Calculated properties

Task: estimate the PET-OMAD-S (machine-learned potential) result for MoCu3 (P4/mmm).
Answer: volume 12.4 Å³/atom

Q: What does PBEsol give for Nb<sub>3</sub>V<sub>2</sub>Cr (Cmmm, #65)?
A: The density of states within about 0.4 eV of the Fermi level is 1.411 states/eV per atom and the highest zone-centre vibration of the computed cell is 264.6 cm⁻¹.